a-InGaZnO$_4$ model prepared by cooling at 3 K/ps, O atom (bonded to 1 In and 2 Ga; 3.04 Å from the defect) at an O vacancy (charge 0; the missing O was bonded to 3 In and 1 Zn; nearest metals In at 1.4 Å, In at 2.0 Å, In at 2.7 Å, Zn at 2.7 Å and Ga at 3.1 Å) | HSE06 on r²SCAN geometries (remark: such values missed their lab check; a learned potential made the glass; it may ionize in a larger cell) | nuclear quadrupole coupling constant C_Q of ¹⁷O 5.93 MHz